We ran DFT (LDA) on a neutral Ge-on-Si antisite defect in Sn3SiGe4 in Amm2, No. 38 (32-atom simulation cell, with respect to the elemental phases) (remark: doubtful: it includes the strain energy of another functional's geometry) and found that its defect formation energy is -0.24 eV.
When a neutral vacant Sb site (8-fold site) in Rb6AlSb3 in P21/m, No. 11 (40-atom simulation cell, with respect to the elemental phases) is calculated with DFT (LDA) (remark: doubtful: it includes the strain energy of another functional's geometry), the defect formation energy is 2.47 eV.
We ran DFT-PBEsol on a neutral vacant Y site in Y6ZrO12 in R-3, No. 148 (38-atom simulation cell, with respect to the elemental phases) and found that its defect formation energy is 12.13 eV.
When a neutral vacant Zr site (site 2 of 3) in Zr3S4Te2 in P3m1, No. 156 (36-atom simulation cell, with respect to the elemental phases) is calculated with DFT (LDA) (remark: doubtful: it includes the strain energy of another functional's geometry), the defect formation energy is 5.32 eV.
When neutral Li at an interstitial site in TiSi3C4 in Amm2, No. 38 (64-atom simulation cell, with respect to the elemental phases) is calculated with PET-OMat-S (machine-learned potential), the defect formation energy is -0.23 eV.
We ran r2SCAN+rVV10 on a neutral Cu interstitial in CuHgInTe3 in Cm (36-atom cell, from the pure elements) (remark: doubtful) and found that its defect formation energy is 1.22 eV.
We ran DFT-PBEsol on a neutral Al vacancy (site 1 of 2) in Ga4Al2PAs5 in P1 (24-atom cell, from the pure elements) (remark: doubtful) and found that its defect formation energy is 3.60 eV.
We ran vdW-DF3-opt1 on neutral interstitial La in Mg4La2NiAu in Amm2, No. 38 (32-atom simulation cell, with respect to the elemental phases) (remark: doubtful: it includes the strain energy of another functional's geometry) and found that its defect formation energy is 2.10 eV.
We ran PET-OMat-S (machine-learned potential) on a neutral Ir-on-Ta antisite defect in TaIrCo6 in P4/mmm, No. 123 (32-atom simulation cell, with respect to the elemental phases) and found that its defect formation energy is 1.18 eV.
When a neutral vacant W site in Rb2WClBr5 in I4mm, No. 107 (36-atom simulation cell, with respect to the elemental phases) is calculated with WC (remark: doubtful: it includes the strain energy of another functional's geometry), the defect formation energy is 1.90 eV.
We ran DFT-PBEsol on a neutral Al vacancy (site 7 of 7) in InAl7P5As3 in Cm (32-atom cell, from the pure elements) (remark: doubtful: the cell, or its vacuum, may be too small for this result) and found that its defect formation energy is 3.64 eV.
We ran DFT-PBEsol on a neutral Nb-on-Co antisite defect in Heusler NbCo2Al in Fm-3m, No. 225 (32-atom simulation cell, with respect to the elemental phases) and found that its defect formation energy is 1.87 eV.
When a neutral vacant Mo site (14-fold site) in Ta5Mo4Fe in P4/mmm, No. 123 (40-atom simulation cell, with respect to the elemental phases) is calculated with DFT-r2SCAN, the defect formation energy is 3.34 eV.
When a neutral P-on-Al antisite defect in Ga2Al2P3Sb in C2, No. 5 (32-atom simulation cell, with respect to the elemental phases) is calculated with DFT (LDA) (remark: doubtful: it includes the strain energy of another functional's geometry), the defect formation energy is 2.52 eV.
When a neutral Ge interstitial in Ge11C in C2 (24-atom cell, Ge-rich) is calculated with DFT-r2SCAN, the defect formation energy is 1.75 eV.
We ran DFT-HSE06 on a neutral vacant F site (site 2 of 8) in CaZn3F8 in Cm, No. 8 (36-atom simulation cell, with respect to the elemental phases) and found that its defect formation energy is 5.59 eV.
We ran DFT-r2SCAN on a neutral vacant Si site (site 1 of 5) in SnSi5CGe5 in Pmm2, No. 25 (48-atom simulation cell, with respect to the elemental phases) and found that its defect formation energy is 2.64 eV.
When neutral interstitial In in In3AlPAs3 in Pm, No. 6 (32-atom simulation cell, with respect to the elemental phases) is calculated with DFT-HSE06 (remark: doubtful: it includes the strain energy of another functional's geometry), the defect formation energy is 3.78 eV.
We ran DFT (LDA) on a neutral vacant B site (site 5 of 7) in B7P4AsSb2 in Cm, No. 8 (28-atom simulation cell, with respect to the elemental phases) (remark: doubtful: it includes the strain energy of another functional's geometry) and found that its defect formation energy is 1.67 eV.
When a neutral Ir-on-Ga antisite defect in IrCoGa2 in Fm-3m, No. 225 (32-atom simulation cell, with respect to the elemental phases) is calculated with PET-OMat-S (machine-learned potential), the defect formation energy is 1.66 eV.
We ran r2SCAN+D3(BJ)-ATM on a neutral Zn interstitial in ScPtZn in Cmcm (36-atom cell, from the pure elements) and found that its defect formation energy is 1.44 eV.
When neutral interstitial La in La2AgIr3Ge4 in C222, No. 21 (30-atom simulation cell, with respect to the elemental phases) is calculated with DFT-HSE06 (remark: doubtful: it includes the strain energy of another functional's geometry), the defect formation energy is 3.86 eV.
When a neutral Al vacancy (next to 10 Al and 2 Ni) in NiAl7 in Fm-3m (64-atom cell, Al-rich) is calculated with DFT-r2SCAN, the defect formation energy is 0.90 eV.
We ran DFT (LDA) on a neutral P-on-In antisite defect (site 1 of 5) in In5AlP5Sb in P3m1, No. 156 (48-atom simulation cell, with respect to the elemental phases) (remark: doubtful: it includes the strain energy of another functional's geometry) and found that its defect formation energy is 2.13 eV.
When a neutral Cu interstitial in RaGa2SiSe6 in P1 (30-atom cell, from the pure elements) is calculated with DFT-PBEsol, the defect formation energy is 1.84 eV.
When a neutral vacant Cd site (site 3 of 3) in Cd3HgTe4 in P3m1, No. 156 (32-atom simulation cell, with respect to the elemental phases) is calculated with r2SCAN+D3(BJ), the defect formation energy is 2.77 eV.
When a neutral vacant Fe site (site 1 of 5) in Fe7NiB4 in Amm2, No. 38 (36-atom simulation cell, with respect to the elemental phases) is calculated with SevenNet-0 (machine-learned potential), the defect formation energy is 1.84 eV.
When neutral C at an interstitial site in Rh3IrGe4 in Pm, No. 6 (32-atom simulation cell, with respect to the elemental phases) is calculated with DFT-r2SCAN, the defect formation energy is 1.98 eV.
We ran r2SCAN+SOC on a neutral vacant Al site (next to 3 As and 3 P) in GaAl6P3As4 in P-1, No. 2 (28-atom simulation cell, with respect to the elemental phases) (remark: doubtful: it includes the strain energy of another functional's geometry) and found that its defect formation energy is 1.71 eV.
When a neutral vacant H site (site 2 of 2) in CsH4AlO2F4 in C2/c, No. 15 (24-atom simulation cell, with respect to the elemental phases) is calculated with DFT-PBEsol, the defect formation energy is 3.75 eV.
We ran DFT-PBEsol on a neutral vacant Ca site in CaSO4 in I41/a, No. 88 (24-atom simulation cell, with respect to the elemental phases) and found that its defect formation energy is 10.43 eV.
We ran rev-vdW-DF2 on a neutral Tl-on-Sb antisite (site 2 of 2) in AuTlSb in Pna21 (24-atom cell, from the pure elements) (remark: doubtful: it includes the strain energy of another functional's geometry) and found that its defect formation energy is 0.48 eV.